Simulation summary

We ran scalar-relativistic PBE0 on an isolated pair of neutral Cr and Ag atoms (lowest electronic state found, head-on collision, by centre-of-mass energy) (remark: not checked against measurements) and found that its classical turning point at 1 eV is 1.975 Å, its classical turning point at 3 eV is 1.834 Å, its classical turning point at 10 eV is 1.598 Å, its classical turning point at 30 eV is 1.344 Å, its classical turning point at 100 eV is 1.055 Å and its classical turning point at 300 eV is 0.818 Å.
We ran transition-state theory on r2SCAN+rVV10 on (diisopropylamino)silane adsorbed on Cu (111), bare (A = 0.88 nm² per cell) and found that its Arrhenius parameter Ea of molecular desorption at 250 °C is 1.23 eV, its log10 of the frequency factor for molecular desorption in s⁻¹ at 250 °C is 18.7, its log10(k_des/s⁻¹) for molecular desorption at 150 °C is 4.0, its log10(k_des/s⁻¹) for molecular desorption at 250 °C is 6.8, its log10(k_des/s⁻¹) for molecular desorption at 350 °C is 8.7 and its log10(k_des/s⁻¹) for molecular desorption at 450 °C is 10.0.